AMSET (on HSE06's bands) run on InAl4Bi2Sb3 (C2) finished: mobility of electrons in the photodiode = 1104.8 cm²/(V s), mobility of holes in the photodiode = 471.1 cm²/(V s)